Calculated properties

TiC on 2.1 nm HfO2 and 0.5 nm SiO2, oxygen plane with 3 vacant, contact plane with 4 vacant, second plane with 4 N / LDA / threshold voltage 0.0600 V / base-10 logarithm of the gate leakage current density -2.99 A/cm² / channel sheet carrier density 11.5 10¹²/cm² / effective metal work function 4.26 eV / work of separation (WoS) 10.9 J/m²
TiN/HfO2 (1.8 nm)/SiO2 (0.7 nm) with 1 N in the oxygen plane / LDA / threshold voltage -0.175 V / base-10 logarithm of the gate leakage current density -1.88 A/cm² / channel sheet carrier density 14.1 10¹²/cm² / effective metal work function 4.03 eV / work of separation (WoS) 6.01 J/m²